Computed values

At the PBE+rVV10L level, a neutral P vacancy in Al2PAs (space group P3m1) (36-atom cell) (remark: doubtful) shows a net spin magnetization integrated over the cell of 0.249 μB and a largest local spin magnetic moment μ_spin of 0.014 μB. At the PBEsol level, a Bi substitutional on Se (Bi(Se)) in a sheet of WSSe (Bi doping level: 25%) (remark: doubtful: the moment doesn't fit the electron count, so bands are partly filled on this k-mesh) shows a net spin magnetization integrated over the cell of 0.750 μB and a largest local spin magnetic moment μ_spin of 0.081 μB.